Q: What does r2SCAN meta-GGA give for molybdenum at the zirconium position (MoZr) in Fe9ZrHf2 in R-3m, rhombohedral (1 in every 4 substituted)?
A: The DOS within ~0.4 eV of E_F is 0.546 states/eV per atom, the spin polarization P close to the Fermi level is -12.60 %, the M_tot per cell is 73.75 μ_B and the maximum spin magnetic moment on a single atom is 2.640 μ_B.

Task: estimate the r2SCAN+D3(BJ) result for RhTeBr in P3m1, trigonal.
Answer: mean atomic volume 25.1 A^3/atom